First-principles data

At the r2SCAN level, Ti on Si's site in β-Si3N4 in P63/m (neutral) shows a Ti off-site displacement Δr of 0.08 Å.